Calculations on B substituting for Si at the coincidence interface of B20 CoSi(001) with N-terminated TiN(111) (one solute atom per 1.15 nm², matched at 6:15 surface cells, rotated by 0°, TiN strained by 1.5% and -2.4%) with RPBE (remark: not checked against measurements; an idealized interface, with no sites tried inside the TiN; the host has moments that may be an artifact; the interface was relaxed in a higher electronic state; the solute relaxes over 1 Å off that site) yield a minimum segregation energy over all sites, relative to a substitutional site in bulk CoSi (negative if bound) of -0.81 eV.